Calculated properties

With DFT (r2SCAN), we obtain for CsNb9Se18 (space group P-3m1) an enthalpy of formation of -1.00 eV atom⁻¹.

With r2SCAN+rVV10, we obtain for Sc4BCl6 (space group Pbam, no. 55) an enthalpy of formation of -2.09 eV atom⁻¹.